DFT results

PBEsol predicts that a nanosheet of CdSiSeTe<sub>2</sub> (uniaxially strained in-plane by +1%, normal to a shortest lattice vector, remaining dimensions unchanged) (remark: doubtful) has a N(E) within ~0.2 eV of E<sub>F</sub> of 0.365 states/eV per atom.
r2SCAN gives PtPdSi<sub>2</sub> (Pmn2<sub>1</sub>) ((010)-plane biaxial strain: +1%) a N(E) within ~0.2 eV of E<sub>F</sub> of 0.256 states/eV per atom, a strain-induced change in total energy of 2.832 meV atom⁻¹ and a mean in-plane normal stress in the tension-positive convention of 3.075 GPa.
optB88-vdW gives Ru<sub>2</sub>NiSi<sub>6</sub> (Immm) (lattice fixed to that of Co<sub>2</sub>NiSi<sub>6</sub>) a N(E) within ~0.2 eV of E<sub>F</sub> of 0.329 states/eV per atom.
rev-vdW-DF2 gives Hf<sub>3</sub>S<sub>2</sub>Se<sub>3</sub>Te (P3m1) ((0001)-plane biaxial strain: +1.2%) (remark: doubtful) a N(E) within ~0.2 eV of E<sub>F</sub> of 0.123 states/eV per atom.
WC gives CoSn (Pm-3m) a N(E) within ~0.2 eV of E<sub>F</sub> of 1.010 states/eV per atom, a ⟨v<sub>F</sub>⟩ of 2.365 10⁵ m/s, a DOS spin polarization near E<sub>F</sub> of -62.59 % and a maximum spin magnetic moment on a single atom of 0.620 μB.
PBEsol gives PtNi<sub>5</sub>Si<sub>3</sub> (Amm2) ((001)-plane biaxial strain: -1.2%) a N(E) within ~0.2 eV of E<sub>F</sub> of 0.274 states/eV per atom, a strain-induced change in total energy of 2.446 meV atom⁻¹ and a mean in-plane normal stress in the tension-positive convention of -2.733 GPa.
PBEsol predicts that YRu<sub>3</sub>Si<sub>2</sub> (P6/mmm) ((11-20)-plane biaxial strain: -1.5%) has a N(E) within ~0.2 eV of E<sub>F</sub> of 0.871 states/eV per atom, a strain-induced change in total energy of 7.718 meV atom⁻¹ and a mean in-plane normal stress in the tension-positive convention of -5.495 GPa.
PBE+D4 gives phosphorus (Cmce) a N(E) within ~0.2 eV of E<sub>F</sub> of 0.043 states/eV per atom.
PBEsol+SOC gives LiRh (P-6m2) (-3% biaxial strain in (0001), no Poisson relaxation) a N(E) within ~0.2 eV of E<sub>F</sub> of 0.676 states/eV per atom and a ⟨v<sub>F</sub>⟩ of 4.622 10⁵ m/s.
PBEsol predicts that tetragonal cesium superoxide (I4/mmm) has a N(E) within ~0.2 eV of E<sub>F</sub> of 2.082 states/eV per atom and a ⟨v<sub>F</sub>⟩ of 0.995 10⁵ m/s.
r2SCAN predicts that SrCuP (P6<sub>3</sub>/mmc) (remark: doubtful) has a N(E) within ~0.2 eV of E<sub>F</sub> of 0.041 states/eV per atom.
WC gives a sheet of VS2 (on the lattice of WS2) a N(E) within ~0.2 eV of E<sub>F</sub> of 0.499 states/eV per atom, a DOS spin polarization near E<sub>F</sub> of -14.91 % and a maximum spin magnetic moment on a single atom of 0.718 μB.
PBE+D3(BJ) gives InGaSe2Te (R3m) (at 3 GPa) a N(E) within ~0.2 eV of E<sub>F</sub> of 0.249 states/eV per atom.
r2SCAN predicts that zirconium nitride (Fm-3m) (lattice fixed to that of InN) has a N(E) within ~0.2 eV of E<sub>F</sub> of 0.343 states/eV per atom and a ⟨v<sub>F</sub>⟩ of 10.04 10⁵ m/s.
BLYP predicts that HfTi<sub>4</sub>N<sub>5</sub> (R-3m) has a N(E) within ~0.2 eV of E<sub>F</sub> of 0.423 states/eV per atom.
PBE gives MoNbAg2Al4 (Pmm2, orthorhombic) (-1.6% biaxial strain in the (100) plane) a N(E) within ~0.2 eV of E<sub>F</sub> of 0.608 states/eV per atom.
PBE gives TaNbN2 (P4/mmm) a N(E) within ~0.2 eV of E<sub>F</sub> of 0.414 states/eV per atom, a ⟨v<sub>F</sub>⟩ of 8.416 10⁵ m/s, a Hill-averaged shear modulus G<sub>H</sub> of 121.4 GPa, a Hill-averaged Young's modulus of 323.4 GPa, a C<sub>11</sub> of 476.5 GPa and a C<sub>12</sub> of 336.1 GPa.
WC gives Nb<sub>3</sub>Rh (Pm-3n) ((001)-plane biaxial strain: +1.6%) a N(E) within ~0.2 eV of E<sub>F</sub> of 0.786 states/eV per atom.
PBEsol predicts that ScZrMo4 (F-43m) (at 10 GPa) has a N(E) within ~0.2 eV of E<sub>F</sub> of 0.662 states/eV per atom.
WC predicts that Pd2Ag (Cmcm) (at 8 GPa) has a N(E) within ~0.2 eV of E<sub>F</sub> of 0.879 states/eV per atom.
PBEsol predicts that NiCuAl (F-43m) (lattice fixed to that of PtCuAl) has a N(E) within ~0.2 eV of E<sub>F</sub> of 0.595 states/eV per atom, a ⟨v<sub>F</sub>⟩ of 6.629 10⁵ m/s and a maximum spin magnetic moment on a single atom of 0.000 μB.
r²SCAN+rVV10 predicts that a sheet of VPtS2Se2 has a N(E) within ~0.2 eV of E<sub>F</sub> of 0.339 states/eV per atom, a DOS spin polarization near E<sub>F</sub> of 76.43 % and a maximum spin magnetic moment on a single atom of 1.347 μB.
r2SCAN gives CoNiCu<sub>2</sub> (P4mm) ((001)-plane biaxial strain: -3.6%) a N(E) within ~0.2 eV of E<sub>F</sub> of 0.639 states/eV per atom, a ⟨v<sub>F</sub>⟩ of 3.999 10⁵ m/s, a DOS spin polarization near E<sub>F</sub> of -55.18 % and a maximum spin magnetic moment on a single atom of 1.864 μB.
PBE+D3(BJ) gives AlVO<sub>2</sub>Se<sub>2</sub> (P-6m2) (remark: doubtful) a N(E) within ~0.2 eV of E<sub>F</sub> of 0.501 states/eV per atom and a DOS spin polarization near E<sub>F</sub> of -32.47 %.